Simulation summary

HSE06 run on orthorhombic NaCd2GaSe4 in Pmn21, no. 31 finished: Γ-point frequency of the computational cell's topmost phonon branch = 256.2 cm⁻¹
LDA run on orthorhombic RePd2PtO6 in Cmmm, no. 65 finished: calculated band gap = 0.00 eV
PBEsol run on rhombohedral NaGeAs in R3m, no. 160 (remark: without LO-TO splitting) finished: maximum zone-center phonon frequency (no LO-TO splitting) = 270 cm⁻¹
OFR2 run on tetragonal TiNi2Cu in P4/mmm, no. 123 finished: cell volume per atom = 11.9 A^3/atom
MS2 run on hexagonal ScSeH in P-6m2, no. 187 finished: formation enthalpy = -1.39 eV/atom
r2SCAN run on tetragonal CsBe4P3 in P4/mmm, no. 123 finished: cell volume per atom = 17.1 A^3/atom
r2SCAN run on rhombohedral HfNb2C2 in R-3m, no. 166 finished: room-temperature resistivity = 16.7 μΩ cm
HSE06 run on hexagonal YAu2Zn3 in P6/mmm, no. 191 finished: calculated band gap = 0.00 eV
PBEsol run on orthorhombic Hf2V2CN3 in Pmm2, no. 25 finished: net magnetic moment μ = 0.04 μB per atom
MS-PBEl run on tetragonal CaAuCuGe2 in I-4m2, no. 119 finished: cell volume per atom = 18.9 A^3/atom
PBEsol run on tetragonal LiPbAs in P4/nmm, no. 129 finished: Hill shear modulus = 24.63 GPa, VRH-averaged elastic modulus E = 63.03 GPa, elastic constant C11 = 79.30 GPa, elastic constant C12 = 34.42 GPa, elastic constant C13 = 30.47 GPa, elastic constant C33 = 79.72 GPa
HSE06 run on Mg4La2AlInO2 in I4/mmm finished: elastic constant C33 = 181.3 GPa, elastic constant C44 = 52.34 GPa, Poisson's ratio (Hill) = 0.223, polycrystalline longitudinal sound velocity = 5.420 km/s, v_t (polycrystal) = 3.236 km/s, elastic Debye temperature θ_D = 389.7 K